r²SCAN+rVV10 gives Sr-substituted Zn0.67Mg0.33O in the rocksalt structure (Sr cation-site fraction 16.7%) (unstressed, disorder represented by a single Zn24Mg16Sr8O48 quasirandom cell) an effective coordination number of Zn of 4.7, a mean bond length of Zn of 2.081 Å, an effective coordination number of Mg of 5.5, a mean bond length of Mg of 2.119 Å, an effective coordination number of Sr of 5.8 and a mean bond length of Sr of 2.424 Å.
r²SCAN+rVV10 predicts that layered hexagonal phase of Al0.67Sc0.33N containing zinc at 4.17% and silicon at 4.17% of the cation sites, constrained to stay flat (unstressed, disorder represented by a single Al28Sc16Si2Zn2N48 quasirandom cell) has an effective coordination number of Zn of 4.2, a mean bond length of Zn of 2.073 Å, an effective coordination number of N of 4.5 and a mean bond length of N of 2.005 Å.
r²SCAN+rVV10 gives layered hexagonal (held flat) ZnO with Mn on 25% of the cation sites (stress-free, one quasi-random Zn36Mn12O48 cell) an effective coordination number of Zn of 4.4, a mean bond length of Zn of 2.032 Å, an effective coordination number of Mn of 4.8, a mean bond length of Mn of 2.102 Å, an effective coordination number of O of 4.5 and a mean bond length of O of 2.049 Å.
r²SCAN+rVV10 gives perovskite-phase BaTiO3 with 1 zinc and 2 tantalum co-substituted for titanium in every 8 formula units (lowest-energy configuration found, relaxed to zero stress, space group Cm) (remark: not checked against measurements) an effective coordination number of Zn of 6, a largest displacement of Zn from its ideal site of 0.04 Å, a mean bond length of Ta of 1.989 Å, a shortest bond of Ta of 1.932 Å, an effective coordination number of Ta of 5.9 and a largest displacement of Ta from its ideal site of 0.06 Å.